Computed values

* TiTaAl2C4 (C2/m): r²SCAN shortest interatomic distance 2.134 Å
* V₂Pd₅ (C2/c): r²SCAN shortest interatomic distance 2.644 Å
* Rh₄CoNi₅ (C2/m): r²SCAN shortest interatomic distance 2.516 Å
* Sc3In2Te6 (C2/m): r²SCAN shortest interatomic distance 2.912 Å